formula  space group  system  functional  remark  result
(01-12)-oriented InF₃ surface  -  reaction InI3* → In vacancy + InI3(g) at a top In atom (originally bonded to 6 F), 1.17 nm² surface cell  RPBE//r²SCAN+rVV10  not checked against measurements; a state may be metastable  desorption energy of the etch product 0.32 eV
bare Si(100) in the p(2×2) buckled-dimer reconstruction  -  N atom (bonded to 2 C and Si) of intact adsorbed SiH3(NiPr2), surface concentration Γ = 0.85 nm⁻²  PBEsol ΔSCF on r²SCAN+rVV10 geometries  its lab check passed, but had no case like this; at best metastable, as a reacted form is lower  core-level N 1s binding energy (from the vacuum level of the adsorbate-free surface, calibrated to one measured line) 403.80 eV
sp²-hybridized amorphous BN  -  reaction B-N + HF → B-F + H-N of one molecule with one B-N bond, for one representative 1.46 Å B–N bond, attacked B coordinated by 3 N, leaving N by 3 B, at 121° and 129° to the breaking bond  PBE0-D3(BJ) on r²SCAN+rVV10 geometries  not checked against measurements; the glass is a bond-switching model  energy of the molecule beside the bond before it reacts (relative to the free gas and the empty glass) -0.42 eV
gaseous Mo(CO)(PH3)⁺  -  sextet, cation of: carbonyl(phosphine)molybdenum  ωB97X-D3(BJ)  -  Mo-C distance 2.232 Å; Mo-P distance 2.586 Å; C-Mo-P angle 180 degrees
KCu₄S₃  P4/mmm  r2SCAN-optimized geometry  PBEsol + Boltzmann transport with a constant mean free path  the same calculation in r2SCAN missed its lab check; so anisotropic that a polycrystal's value can lie far from the mean  ordinary weak-field Hall coefficient at 295 K (negative if electron-like) (field along a) 12.5 ×10⁻¹⁰ m³/C; ordinary weak-field Hall coefficient at 295 K (negative if electron-like) (field along c) 6.17 ×10⁻¹⁰ m³/C; ordinary weak-field Hall coefficient at 295 K (negative if electron-like) (averaged over directions) 10.4 ×10⁻¹⁰ m³/C
amorphous In-Ga-Zn-O (In:Ga:Zn = 5:1:6)  -  Zn atom (bonded to 4 O; 2.78 Å from the defect) at interstitial H (charge +1; as a hydroxyl; nearest metals In at 2.5 Å, In at 2.7 Å, In at 2.7 Å, Zn at 2.8 Å and Zn at 3.0 Å)  DFT-r2SCAN  such values missed their lab check; a learned potential made the glass  quadrupole coupling C_Q of ⁶⁷Zn 23.9 MHz; field-gradient asymmetry η 0.31
Sb adsorbed on free-standing monolayer 1T-PtS₂  -  -  r²SCAN+rVV10  -  most stable charge with Fermi level in mid gap 0.00 e
gaseous CH2FCF2  -  name: 1,1,2-trifluoroethyl radical  PBE0-D3(BJ)//ωB97X-D3(BJ)  -  adiabatic ionization energy 8.33 eV
4H-SiC(000-1) with single-bilayer steps and hydrogen passivation everywhere but the reaction site  -  reaction CH3* → CH3(g) (desorption of a radical) at a surface Si atom at a step's edge, neighbouring Si capped by H, 2.62 nm² simulation cell  r²SCAN+rVV10  not checked against measurements  desorption energy 3.53 eV
cyclo[CH(CH₃)CH₂CH₂CH₂CH₂]* → cyclo[C(CH₃)CH₂CH₂CH₂CH₂]* + H* on Si-terminated PtSi(011) (b < a < c)  -  -  harmonic transition-state theory on r²SCAN+rVV10//rev-vdW-DF2  the same calculation in rev-vdW-DF2 missed its lab check on barriers; further bonds break past the saddle  log10 of the forward rate constant in s⁻¹ (200 °C) 4.3; log10 of the forward rate constant in s⁻¹ (300 °C) 5.7; log10 of the forward rate constant in s⁻¹ (400 °C) 6.7; log10 of the backward rate constant in s⁻¹ (300 °C, per site at unit coverages) -5.0; log10 of the reaction probability per collision from the gas (300 °C) -6.1
P-doped silica glass (PSG, atomic P/Si = 1/8, Si₃₂P₄O₇₄ supercell)  -  one HCl molecule, single-cell bottleneck in a ring containing 9 silicon, 1 phosphorus and 10 oxygen atoms, center-to-nearest-atom distance 2.23 Å in the pristine glass, closest approach 2.14 Å between H and O  transition-state theory on r²SCAN+rVV10  not checked against measurements; the glass is a bond-switching model; may hold only below about 10^5 Pa; for the intact gas, which may also react with the glass; uncertain by an order of magnitude or more; a real film may be far more permeable  log10 of the permeability in mol/(m s Pa) (that cell's, dilute gas, 25 °C) -32.8
isolated neutral Ar–V diatomic system  -  lowest-energy electronic solution found, interaction potential in units of the bare nucleus–nucleus Coulomb energy  scalar-relativistic r²SCAN  not checked against measurements; r2SCAN's free V atom has a configuration that isn't the lowest in CCSD(T)  screening function (1.4 Å apart) 0.00407; screening function (1.5 Å apart) 0.00295; screening function (1.6 Å apart) 0.00210; screening function (1.8 Å apart) 0.00101; screening function (2 Å apart) 0.000458; screening function (2.2 Å apart) 0.000198